Crystal	Space group	Case	Theory	Remark	Result
polar orthorhombic (Pca21) Hf0.5Zr0.5O2 with Sc on 6.25% of the cation sites and compensating vacancies on 1.56% of the O sites	-	no applied stress, one quasirandom Hf15Zr15Sc2O63 supercell, single-domain homogeneous reversal by way of the T phase (P4_2/nmc)	HSE06 on r²SCAN+rVV10 geometries	-	calculated energy gap (at the transition state) 5.48 eV
O_i in a-In-Ga-Zn-O (In:Ga:Zn = 10:1:1)	-	-	HSE06 (relaxed in HSE06)	a learned potential made the glass; not checked against measurements, and a related check on crystals missed	standard deviation over sites of the effective correlation energy U 0.50 eV
gas-phase reaction Nb(OtBu)5 → Nb(OH)(OtBu)4 + Me2C=CH2	-	-	r²SCAN-D4//PBE0-D3(BJ)	not checked against measurements	enthalpy of reaction at 298 K 58.1 kJ/mol
amorphous indium gallium zinc oxide with an atomic ratio of In:Ga:Zn = 2:3:1	-	O atom (neighbours Ga at 1.88 Å (which has 5 O), Zn at 1.90 Å (4 O), In at 2.27 Å (5 O), Zn at 2.28 Å (5 O)), pristine structure from quench run 1	LAK ΔSCF on r²SCAN geometries	not checked against measurements; a learned potential made the glass	ΔE_B(O 1s) with respect to the pristine-film O average -0.11 eV
a-InGaZnO4 cooled at a rate of 3 × 10¹² K/s	-	O atom (bonded to 2 In and 2 Ga; 3.97 Å from the defect) at an O vacancy (charge +2; the missing O was bonded to 2 In and 1 Ga; nearest metals In at 2.5 Å, In at 2.6 Å, Ga at 2.6 Å, Ga at 3.2 Å and Zn at 3.2 Å)	HSE06 on r²SCAN geometries	such values missed their lab check; a learned potential made the glass	¹⁷O quadrupole coupling constant (C_Q) -1.97 MHz
a parallel bilayer of PtSe2 on HfSe2 in AbC BcA stacking	-	sites lettered from the bottom, anions in capitals, strained to a common lattice	optB86b-vdW	not checked against measurements	ΔV (top vacuum − bottom vacuum) -30.4 mV; interlayer shear phonon frequency with the layers treated as rigid 10.6 cm⁻¹; rigid-layer breathing mode frequency 26.0 cm⁻¹
gas-phase reaction RuCl3 + NH3 → RuCl2(NH2) + HCl	-	-	CCSD(T)//PBE0-D3(BJ)	not checked against measurements; a ground state's spin is unsure; the program warned about an electronic state	enthalpy of reaction at 298 K 9.8 kJ/mol
orthorhombic platinum monosilicide	-	-	r²SCAN with spin–orbit coupling	not checked against measurements; the lattice has imaginary phonons at 295 K in one or more functionals	ballistic conductance per unit area across the (001) plane 0.393 ×10¹⁵ S/m²; ballistic conductance per unit area across the (100) plane 0.450 ×10¹⁵ S/m²; ballistic conductance per unit area across the (010) plane 0.400 ×10¹⁵ S/m²; ballistic conductance per unit area across the (110) plane 0.423 ×10¹⁵ S/m²; ballistic conductance per unit area across the (101) plane 0.449 ×10¹⁵ S/m²; ballistic conductance per unit area across the (011) plane 0.416 ×10¹⁵ S/m²
[Pd(OH)5(H2O)]⁻ = [Pd(OH)6]²⁻ + H⁺ (aqueous)	-	-	r²SCAN-D4/SMD//B3LYP-D4 with 12 explicit outer waters	the same calculation in ωB97M-V/SMD missed its lab check; the method's mean absolute error on like measurements is 2.6 log units	pK_a at 25 °C 5.9
gaseous [CuI]2	-	name: copper monoiodide dimer	ωB97M-V without VV10//ωB97X-D3(BJ)	not checked against measurements	static electronic polarizability (α_xx + α_yy + α_zz)/3 16.4 Å³
reaction TaCp(CO)4(g) + Si2Cl6(g) + 11/2 H2(g) → TaSi2(s) + 5/2 C2H4(g) + 4 CO(g) + 6 HCl(g)	-	-	rev-vdW-DF2	this method missed its lab check, putting depositions too far uphill	electronic energy of reaction 6.87 eV; reaction free energy at 200 °C with each gas at 1 bar 3.06 eV; reaction free energy at 300 °C with each gas at 1 bar 2.24 eV; reaction free energy at 400 °C with each gas at 1 bar 1.45 eV
bare Cu(111)	-	Ge atom (in Br2Ge; bonded to 2 Br, and to 3 Cu of the surface) of reacted GeBr4 (split into Br2Ge (on Cu) and 2 × Br (on Cu)), coverage 1.14 per nm²	RPBE ΔSCF on r²SCAN+rVV10 geometries	its lab check passed, but had no case like this; a 3p hole stands in for the 3d one; other products may be lower	binding energy of the Ge 3d5/2 photoemission line (zero at the Fermi level, calibrated using one measured line) 29.66 eV
non-crystalline Ga2O3	-	O atom (bonded to 3 Ga; 2.58 Å from the defect) at interstitial H (charge -1; as H on metal; nearest metals Ga at 1.6 Å, Ga at 2.5 Å, Ga at 2.6 Å, Ga at 2.8 Å and Ga at 3.7 Å)	DFT-r2SCAN	not checked against measurements; a learned potential made the glass; usually not the lowest form at this charge; includes a lasting rearrangement of the glass; without the cell's charged background, about 0.2 eV higher per unit of positive charge; with the core hole its sign may differ	initial-state O 1s core-level binding energy shift relative to the O average in the defect-free film 0.10 eV; initial-state chemical shift of the O 1s XPS binding energy from the same atom's defect-free value -0.17 eV
thermal ALD of RuAl on Al-terminated RuAl(100) from Ru(EtCp)2, then Al(C2H5)3	-	doses: 10 Pa for 2 s then 100 Pa for 10 s, with 5 s purges	a mean-field microkinetic model on optB88-vdW//rev-vdW-DF2 (worse than guessing on published processes)	this model missed its lab check; depends on steps whose barriers are unknown; the model has no sink for the precursor's carbon, so any that stays limits growth; no growth of RuAl; that may be false, as this functional puts deposition too far uphill; not yet steady	net per-cycle Al growth at 100 °C 0.019 atoms/nm²; net per-cycle Ru growth at 100 °C 0.00 atoms/nm²
non-crystalline In2O3	-	In atom (bonded to 5 O at 2.01 to 2.26 Å), pristine structure from quench run 3	r²SCAN with semicore states	such values missed their lab check, which had only other elements; a learned potential made the glass	QCC C_Q for In-115 -243 MHz
gas-phase protolysis Mo(CH2CHCH2)Cp(CO)2 + HCl → Mo(CH2CHCH2)Cl(CO)2 + CpH	-	-	ωB97X-D3(BJ)	-	Mo–C bond distance (reacting bond, first reactant) 2.29 angstrom; Mayer bond order (MBO) of the reactive Mo–C bond in the first reactant 1.94; atomic charge of Mo in the first reactant from Hirshfeld population analysis 0.38 e; separation between the H and Cl atoms of the second reactant's reacting bond 1.28 angstrom; H-Cl Mayer BO (reacting bond, reactant 2) 0.99
the gas-phase reaction CuBr2 → CuBr + Br	-	-	a collision-limit estimate on ωB97M(2)//PBE0-D3(BJ)	not checked against measurements	log₁₀ of the upper-bound high-pressure-limit rate coefficient in s⁻¹ at 200 °C -5.5; log₁₀ of the upper-bound high-pressure-limit rate coefficient in s⁻¹ at 300 °C -1.7; log₁₀ of the upper-bound high-pressure-limit rate coefficient in s⁻¹ at 400 °C 0.9
surface reaction NHNH_ads → NHN_ads + H_ads on single-crystal Ir(211)	-	-	optB88-vdW//rev-vdW-DF2	not checked against measurements	reaction energy with each species adsorbed separately -0.09 eV
freestanding (100)-oriented rutile TiO2 (P42/mnm) film 6 cation layers thick	-	bare slab, in-plane cell relaxed, areas from the unrelaxed cell	HSE06 on r²SCAN+rVV10 geometries	not checked against measurements; the k-mesh can miss a band edge	bulk-referenced electron affinity (average of the two surfaces) 5.12 eV
V_O with added Cl near the a-HfO2/a-InGa3Zn2O8 interface	-	at a depth of 0.7 Å in amorphous InGa3Zn2O8 from interface 1	DFT-HSE06	one site in one model; a nearby site is lower; a lower state of another sort isn't counted; a lower structure may be missing; not checked against measurements	reaction energy of passivation with Cl2 as the atomic reservoir, E_F at midgap of amorphous InGa3Zn2O8 (negative if exothermic) 0.13 eV; reaction energy for passivating the defect with HCl and liberating 1/2 H2, Fermi level at the middle of the amorphous InGa3Zn2O8 band gap (exothermic negative) 1.11 eV
amorphous indium gallium zinc oxide with an atomic ratio of In:Ga:Zn = 4:1:1	-	O atom (of those within 4 Å) whose 1s level changes most at an O vacancy (charge 0)	LAK with a full core hole on r²SCAN geometries	such values missed their lab check; a learned potential made the glass; some sites may ionize in a larger cell; some sites aren't minima in HSE06; some sites include a lasting rearrangement of the glass	shift in the centre of gravity of the O K-edge absorption with respect to the same atom in the absence of the defect, mean across 12 sites -0.09 eV; change in centroid energy of an atom's O K-edge absorption on introducing the defect, lowest of 12 sites -0.35 eV; shift in the centre of gravity of the O K-edge absorption with respect to the same atom in the absence of the defect, maximum across 12 sites 0.18 eV; spread (1 s.d.) of the shift in the centre of gravity of the O K-edge absorption among 12 sites 0.19 eV
SiH2 adsorbed on the Mo (321) facet	-	-	r²SCAN+rVV10//rev-vdW-DF2	the same calculation in rev-vdW-DF2 missed its lab check; some starts fell apart, so it may be short-lived	reaction energy of formation from gaseous SiH4 and gaseous H2 -2.37 eV
gaseous Ni(CO)2(NCMe)	-	name: (acetonitrile)dicarbonylnickel	binary-encounter-Bethe (BEB) theory on Hartree-Fock orbitals with an ωB97M-V threshold	not checked against measurements; its ionization threshold is unsure; Hartree-Fock's electronic state may differ from DFT's	total ionisation cross section σ_ion for 50 eV electrons 12.2 Å²; total ionisation cross section σ_ion for 70 eV electrons 13.9 Å²; total ionisation cross section σ_ion for 100 eV electrons 14.4 Å²; total ionisation cross section σ_ion for 200 eV electrons 12.8 Å²; total ionisation cross section σ_ion for 500 eV electrons 8.34 Å²; total ionisation cross section σ_ion for 1000 eV electrons 5.31 Å²
O2 adsorbed on Si-terminated C49-TiSi2(021) (axes a < c < b)	-	-	RPBE//rev-vdW-DF2	the same calculation in rev-vdW-DF2 missed its lab check; some starts fell apart, so it may be short-lived	E_ads (negative if bound) -2.08 eV; reaction energy of formation from gaseous H2O and gaseous H2 2.64 eV
clean Si-Co-Si trilayer-terminated CoSi2(111)	-	Cl atom (in Cl2In; bonded to In) of reacted InCl3 (split into Cl2In (on Co and Si) and Cl (on Co and Si)), θ = 0.91 nm⁻²	r²SCAN ΔSCF on r²SCAN+rVV10 geometries	its lab check passed, but had no case like this; other products may be lower; a charge-transfer final state, so the main line may lie higher	binding energy of the Cl 2p3/2 photoemission line (zero at the Fermi level, calibrated using one measured line) 198.33 eV
isolated neutral Pt–Bi diatomic system	-	energy: CM frame, scattering: classical, potential: repulsive part, state: lowest found	scalar-relativistic CCSD(T)	not checked against measurements	σ_m at 100 eV 6.16 Å²; σ_m at 300 eV 4.15 Å²
elemental silicon	Fd-3m	interstitial Au at the (111) extrinsic stacking fault, net charge +1 e	r²SCAN (VASP)	-	Bader charge of Au at the lowest-energy site in or adjacent to the fault -1.0 e; closest gold–silicon contact at the energetically preferred site in or adjoining the fault 2.432 angstrom; Bader charge on Au in the bulk-like region far from the fault -0.9 e; d_min(Au–Si) far from the fault 2.447 angstrom
gaseous ZnEt(NHtBu)	-	name: (tert-butylamido)(ethyl)zinc	binary-encounter-Bethe (BEB) theory on Hartree-Fock orbitals with an ωB97M-V threshold	not checked against measurements	maximum of the total ionization cross section σ_ion(E) for electron collisions 21.4 Å²; electron energy at the peak of the ionisation cross section 77 eV
zirconium trialuminide	I4/mmm	Va_Al defect, D0_23 lattice, crystallographic site with 4 equivalent positions per conventional cell and site symmetry mmm.	PBEsol + dilute-defect thermodynamics with r²SCAN vibrations	the same calculation in r2SCAN missed its lab check on diffusion in compounds	lg c_d at thermal equilibrium, 400 °C, stoichiometric material, c_d per lattice site -13.2; log10 of the equilibrium defect concentration per lattice site at 400 °C with 0.2 at.% excess Al -15.7; log10 of the equilibrium defect concentration per lattice site at 400 °C with 0.2 at.% excess Zr -10.9
an extra Ta atom in amorphous Ti47N33O20	-	relaxed from the largest voids, mean over sites	DFT-r2SCAN	a learned potential made the glass	net Bader charge on Ta in the relaxed resting position 1.75 e; Bader atomic volume of Ta in the relaxed resting position 13.2 Å³; local moment on the Ta atom at its resting site 0.0 μ_B; nearest-neighbor distance of Ta in the relaxed structure 1.99 angstrom
gas-phase dissociative ionization e⁻ + HfBr(NMe2)2 → Hf(NMe2)2⁺ + Br + 2 e⁻	-	-	r²SCAN-D4//ωB97X-D3(BJ)	not checked against measurements	E_th (thermochemical, 0 K) 10.39 eV
CuCl2 surface with (001) orientation	-	reaction Cu* + 2 Cl* + 2 NMe3(g) → Cu vacancy + CuCl2(NMe3)2(g) at a top Cu atom (originally bonded to 4 Cl), 1.67 nm² surface cell	rev-vdW-DF2//r²SCAN+rVV10	not checked against measurements; a lower magnetic state may exist; its electronic state is in doubt	total reaction energy per atom removed 0.76 eV